HfO2: polar orthorhombic HfO2 with 1 La and 1 Zr added, and 2 Hf and 1 O removed, in charge state −2, structure 1db9b6 by PBEsol => energy referenced to the starting point -0.02 eV